Task: estimate the DFT-HSE06 result for a Hf atom (bonded to 5 O at 1.94 to 2.29 Å and 1 N at 2.19 Å; 1.7 Å into the amorphous HfO2 from the SiO2/HfO2 interface nearest the channel's upper face) in a stack of HfO2/nitrided SiO2 bilayer on a (001)-oriented silicon substrate (remark: one small model of the interface).
Answer: IAO-derived net atomic charge q(Hf) in the ground state 1.58 e

Q: What does DFT-HSE06 give for a Hf atom (bonded to 6 O at 1.99 to 2.59 Å and 1 H at 2.03 Å; bonded to the added H; 0.8 Å into the orthorhombic Hf0.5Zr0.5O2 from the interface) at an O vacancy with added 2 H (charge +2; at the interface) in a stack of orthorhombic Hf0.5Zr0.5O2(100)/amorphous SiO2 stack (remark: one small model of the interface; the alloy is an ordered stand-in)?
A: The IAO-derived net atomic charge q(Hf) in the ground state is 1.55 e.

Task: estimate the DFT-HSE06 result for a Hf atom (bonded to 7 O at 2.07 to 2.30 Å; 4.0 Å into the amorphous HfO2 from the SiO2/HfO2 interface nearest the channel's upper face) in a stack of HfO2/SiO2 on strained Si0.5Ge0.5(001) lattice-matched in plane to Si (remark: one small model of the interface; the alloy is an ordered stand-in).
Answer: IAO-derived net atomic charge q(Hf) in the ground state 1.55 e